Calculated properties

Compound & System & Method & Remark & Result \\
\hline
amorphous oxide of Ga and Zn in the atomic ratio 1:2 & O atom (bonded to 4 Zn; 3.66 Å from the defect) at an O vacancy holding one H (charge +1; as H on metal; the missing O was bonded to 1 Ga and 3 Zn; nearest metals Ga at 1.7 Å, Zn at 2.2 Å, Zn at 2.3 Å, Zn at 2.6 Å and Zn at 3.4 Å) & HSE06 on r2SCAN geometries & such values missed their lab check; a learned potential made the glass & quadrupole coupling C_Q of ¹⁷O 4.06 MHz \\
amorphous Ga2O3 & O atom (bonded to 3 Ga at 1.82 to 1.98 Å) (the higher in coupling of 2 such), defect-free, quenched sample 5 & r2SCAN with semicore states & such values missed their lab check; a learned potential made the glass; the sign means little, as η is near 1 & quadrupole coupling C_Q of ¹⁷O 5.21 MHz \\
a-In–Ga–Zn–O with cation ratio In:Ga:Zn = 5:1:3 & O atom (bonded to 2 In, 1 Ga and 1 Zn; 3.40 Å from the defect) at interstitial H (charge +1; as a hydroxyl; nearest metals Zn at 2.4 Å, Zn at 2.5 Å, Zn at 2.5 Å, In at 2.6 Å and In at 2.7 Å) & LAK on r2SCAN geometries & such values missed their lab check; a learned potential made the glass; the structure isn't a minimum in HSE06; includes a lasting rearrangement of the glass & quadrupole coupling C_Q of ¹⁷O 2.60 MHz \\
amorphous oxide of In and Zn in the atomic ratio 1:3 & O atom (bonded to 4 Zn; 3.66 Å from the defect) at an O vacancy holding two H (charge +2; as one H on metal and a hydroxyl; the missing O was bonded to 1 In and 3 Zn; nearest metals In at 1.9 Å, Zn at 2.2 Å, Zn at 2.2 Å, Zn at 2.3 Å and In at 3.3 Å) & HSE06 on r2SCAN geometries & such values missed their lab check; a learned potential made the glass & quadrupole coupling C_Q of ¹⁷O 1.50 MHz \\
amorphous oxide of In and Ga in the atomic ratio 2:1 & O atom (bonded to 3 In and 1 Ga; to 2 In and 1 Ga without the defect; 3.56 Å from the defect) at interstitial H (charge -1; as a hydroxyl; nearest metals Ga at 2.5 Å, In at 2.7 Å, In at 2.8 Å, In at 3.0 Å and In at 3.1 Å) & r²SCAN & such values missed their lab check; a learned potential made the glass; it may ionize in a larger cell; metals trap two of the electrons, and in HSE06 such forms are almost never as stable as charge +1; includes a lasting rearrangement of the glass & quadrupole coupling C_Q of ¹⁷O 3.05 MHz; field-gradient asymmetry η 0.72 \\
amorphous In-Ga-Zn oxide (In:Ga:Zn = 1:2:1) & O atom (bonded to 2 In and 1 Ga; 2.51 Å from the defect) at an O vacancy (charge +2; the missing O was bonded to 1 In, 1 Ga and 2 Zn; nearest metals Ga at 2.5 Å, In at 2.6 Å, Zn at 2.6 Å, Zn at 3.4 Å and Ga at 3.5 Å) & LAK on r2SCAN geometries & such values missed their lab check; a learned potential made the glass & quadrupole coupling C_Q of ¹⁷O 5.57 MHz \\
amorphous In-Ga-Zn oxide (In:Ga:Zn = 1:3:2) & O atom (bonded to 1 In and 4 Zn; to 1 In and 3 Zn without the defect; 2.82 Å from the defect) at an O vacancy (charge 0; the missing O was bonded to 1 Ga and 3 Zn; nearest metals Zn at 1.2 Å, Ga at 1.4 Å, Zn at 3.0 Å, Zn at 3.2 Å and Ga at 3.2 Å) & r²SCAN & such values missed their lab check; a learned potential made the glass; includes a lasting rearrangement of the glass & quadrupole coupling C_Q of ¹⁷O 2.56 MHz; field-gradient asymmetry η 0.44 \\
amorphous oxide of In and Ga in the atomic ratio 1:5 & O atom (bonded to 3 Ga at 1.90 to 2.10 Å), defect-free, quenched sample 5 & LAK on r2SCAN geometries & such values missed their lab check; a learned potential made the glass & quadrupole coupling C_Q of ¹⁷O -3.23 MHz \\
amorphous In-Ga oxide (In:Ga = 3:1) & O atom (bonded to 3 In; 3.60 Å from the defect) at interstitial H (charge +1; as a hydroxyl; nearest metals Ga at 2.4 Å, In at 2.6 Å, In at 2.7 Å, In at 2.8 Å and In at 3.1 Å) & LAK on r2SCAN geometries & such values missed their lab check; a learned potential made the glass; the sign means little, as η is near 1 & quadrupole coupling C_Q of ¹⁷O -4.39 MHz \\
a-In–Ga–Zn–O with cation ratio In:Ga:Zn = 2:3:1 & O atom (bonded to 3 In and 1 Zn; 3.16 Å from the defect) at interstitial H (charge -1; as H on metal; nearest metals Ga at 1.6 Å, In at 2.0 Å, Zn at 3.0 Å, Ga at 3.1 Å and In at 3.5 Å) & r²SCAN & such values missed their lab check; a learned potential made the glass; usually not the lowest form at this charge; includes a lasting rearrangement of the glass & quadrupole coupling C_Q of ¹⁷O -1.48 MHz; field-gradient asymmetry η 0.72 \\
amorphous In-Ga-Zn oxide (In:Ga:Zn = 3:2:1) & O atom (bonded to 2 In and 1 Ga; 3.27 Å from the defect) at an O vacancy holding one H (charge +1; as H on metal; the missing O was bonded to 2 In and 1 Ga; nearest metals Ga at 1.8 Å, In at 2.2 Å, In at 2.3 Å, In at 3.6 Å and Ga at 3.7 Å) & LAK on r2SCAN geometries & such values missed their lab check; a learned potential made the glass & quadrupole coupling C_Q of ¹⁷O 5.16 MHz \\
In₂O₃ in the amorphous phase & O atom (bonded to 4 In; 2.72 Å from the defect) at interstitial H (charge -1; as H on metal; nearest metals In at 2.1 Å, In at 2.2 Å, In at 2.4 Å, In at 2.5 Å and In at 3.2 Å) & HSE06 on r2SCAN geometries & such values missed their lab check; a learned potential made the glass; usually not the lowest form at this charge; includes a lasting rearrangement of the glass & quadrupole coupling C_Q of ¹⁷O 2.09 MHz \\